Simulation summary

CaCoSn in P4/nmm / r2SCAN (remark: doubtful: it includes the strain energy of another functional's geometry) / energy of formation: -0.29 eV/atom